DFT results

KGaSb4 (Pnma), neutral Sb monovacancy (V_Sb) (site 3 of 4), 48-atom cell, from the pure elements
functional: OFR2
remark: doubtful: it includes the strain energy of another functional's geometry
defect formation energy: 1.69 eV